{"formula": "Ti3V2O9(100) surface", "sg": "C2/c, #15", "case": "terminated by O over Ti, from the bulk band edges", "xc": "r²SCAN+U", "EA [eV]": 4.7}
{"formula": "Sr2PtIrO6(100) surface", "sg": "C2/m, #12", "case": "terminated by Sr over O, from the bulk band edges", "xc": "HSE06", "EA [eV]": 1.3}
{"formula": "ordered In0.75Ga0.25N(11-1) surface", "sg": "Cm, #8", "case": "terminated by In2N2 over InGaN2, from the bulk band edges", "xc": "HSE06", "EA [eV]": 4.2}
{"formula": "Zn2Si2As3P(11-1) surface", "sg": "C2, #5", "case": "terminated by SiAs over ZnAs, from the bulk band edges", "xc": "HSE06", "EA [eV]": 3.7}
{"formula": "MgZn2Te3", "sg": "Cc", "case": "(010) surface, ending in MgZnTe2 over ZnTe, from the bulk band edges", "xc": "r²SCAN+rVV10", "EA [eV]": 3.4}
{"formula": "β-barium tetraborate(001) surface", "case": "terminated by BaB2O3 (out of BaB4O3) over 2 B (out of BaB4O3), 4 O, 4 O, BaB4O3 and BaB4O3, from the bulk band edges", "xc": "HSE06", "EA [eV]": -2.0}
{"formula": "BaSrSi(100) surface", "sg": "Pnma, #62", "case": "terminated by Ba over Sr, from the bulk band edges", "xc": "HSE06", "remark": "The ionisation energy lies outside the usual range, so it may be wrong", "EA [eV]": 1.5}
{"formula": "manganese orthogermanate(100) surface", "sg": "Pnma, #62", "case": "terminated by Mn over 2 O, from the bulk band edges", "xc": "r²SCAN+U", "EA [eV]": 2.8}
{"formula": "BaPd2Se4", "sg": "P21/m", "case": "(201) surface, ending in Se (out of BaPdSe) over 3 Se, BaPd (out of BaPdSe) and 2 Pd, from the bulk band edges", "xc": "HSE06", "EA [eV]": 4.2}
{"formula": "half-Heusler ScNiBi(110) surface", "case": "terminated by ScNiBi over ScNiBi, from the bulk band edges", "xc": "r²SCAN", "EA [eV]": 3.6}
{"formula": "AgCd2AlO4", "sg": "I-42m", "case": "(001) surface, ending in half a plane of Cd over 2 O, from the bulk band edges", "xc": "r²SCAN", "EA [eV]": 4.7}
{"formula": "ScSiTe3", "sg": "P-31m", "case": "(0001) surface, ending in 3 Te over Si, from the bulk band edges", "xc": "HSE06", "EA [eV]": 4.6}
{"formula": "pseudobrookite-type Ga2TiO5(001) surface", "case": "terminated by Ga over O, from the bulk band edges", "xc": "HSE06", "EA [eV]": 2.9}
{"formula": "Tl2PbGeS4", "sg": "P21/c", "case": "(30-2) surface, ending in S (out of TlPbGeS3) over half a plane of TlS, Tl0.5Pb0.5Ge0.5S0.5 (out of TlPbGeS3), Tl0.5Pb0.5Ge0.5S2.5 (out of TlPbGeS3), half a plane of TlS, TlS, TlPbGeS2 (out of TlPbGeS3) and TlPbGeS3, from the bulk band edges", "xc": "HSE06", "EA [eV]": 3.3}
{"formula": "Ba3Sc4O9(01-12) surface", "sg": "R-3m, #166", "case": "terminated by O over Ba, from the bulk band edges", "xc": "HSE06", "EA [eV]": 0.1}
{"formula": "TiSe3", "sg": "P21/m", "case": "(100) surface, ending in Se over Ti, from the bulk band edges", "xc": "HSE06", "EA [eV]": 4.4}
{"formula": "Sr5CaSe6(10-1) surface", "sg": "C2/m, #12", "case": "terminated by Sr5CaSe6 over Sr5CaSe6, from the bulk band edges", "xc": "HSE06", "EA [eV]": 2.0}
{"formula": "ordered Ge0.3125Si0.6875(001) surface", "sg": "Cm, #8", "case": "terminated by half a plane of Ge over Si, Si, Ge, Si, Si, Si, Si, Si and Si, from the bulk band edges", "xc": "r²SCAN", "EA [eV]": 4.1}
{"formula": "TiSn3O8(011) surface", "sg": "Immm, #71", "case": "terminated by 2 O over TiSn, from the bulk band edges", "xc": "HSE06", "EA [eV]": 5.1}
{"formula": "Ce3AlTiS7", "sg": "P63", "case": "(10-11) surface, ending in AlS over half a plane of S, half a plane of S and Ce, from the bulk band edges", "xc": "r²SCAN", "EA [eV]": 3.6}
{"formula": "Ag5SiO4(010) surface", "sg": "Pnnm, #58", "case": "terminated by O over 2 O, from the bulk band edges", "xc": "r²SCAN", "EA [eV]": 5.0}
{"formula": "alpha'-strontium orthosilicate(010) surface", "case": "terminated by O over Sr2SiO2, from the bulk band edges", "xc": "r²SCAN", "EA [eV]": 0.3}
{"formula": "Ba2H3I(0001) surface", "sg": "P-3m1, #164", "case": "terminated by half a plane of I over Ba, from the bulk band edges", "xc": "HSE06", "EA [eV]": 2.4}
{"formula": "MgCl2·H2O(001) surface", "sg": "Pnma, #62", "case": "terminated by H over O, from the bulk band edges", "xc": "r²SCAN+rVV10", "EA [eV]": 0.7}
{"formula": "trirutile Ta2VO6(110) surface", "case": "terminated by 2 O over O, from the bulk band edges", "xc": "r²SCAN+U", "EA [eV]": 4.4}
{"formula": "cuprous sulfate(011) surface", "sg": "Fddd, #70", "case": "terminated by Cu over O, from the bulk band edges", "xc": "HSE06", "EA [eV]": 3.0}
{"formula": "SrB2S4(001) surface", "sg": "P21/c, #14", "case": "terminated by Sr over BS, from the bulk band edges", "xc": "r²SCAN", "EA [eV]": 2.4}
{"formula": "Cu2SiSeS2", "sg": "Imm2", "case": "(100) surface, ending in Cu2SiSeS2 over Cu2SiSeS2, from the bulk band edges", "xc": "HSE06", "EA [eV]": 4.3}
{"formula": "Ba2BiAlS5(010) surface", "sg": "Cmc21, #36", "case": "terminated by S over Bi, from the bulk band edges", "xc": "HSE06", "EA [eV]": 3.1}
{"formula": "Aurivillius-phase Bi2W2O9(010) surface", "sg": "Pbcn, #60", "case": "terminated by 2 O over 4 O, from the bulk band edges", "xc": "HSE06", "EA [eV]": 4.5}
{"formula": "table salt(100) surface", "case": "terminated by NaCl over NaCl, from the bulk band edges", "xc": "HSE06", "EA [eV]": 1.0, "experimental value": "NaCl (rock salt, Fm-3m): electron affinity 0.5 eV (single crystal, from lowering of Na work function at Na colloids in NaCl, photoconductivity versus photoemission threshold)"}
{"formula": "Ba2ZnF6(311) surface", "sg": "Cmce, #64", "case": "terminated by half a plane of F over 2 F and 2 F, from the bulk band edges", "xc": "HSE06", "EA [eV]": 1.2}